According to DFT-r2SCAN, a Ga atom (bonded to 5 O; 3.85 Å from the defect) at an O vacancy (charge +2; the missing O was bonded to 2 In and 2 Zn; nearest metals In at 2.2 Å, In at 2.4 Å, Zn at 2.7 Å, Zn at 2.9 Å and Zn at 3.1 Å) in amorphous InGaZnO₄ generated with a cooling rate of 270 K/ps (remark: not checked against measurements; a learned potential made the glass; without the cell's charged background, about 0.2 eV higher per unit of positive charge; with the core hole its sign may differ) has an initial-state chemical shift of the Ga 1s binding energy from its mean in the defect-free film of -0.02 eV and a change in the atom's initial-state Ga 1s binding energy on introducing the defect of 0.14 eV.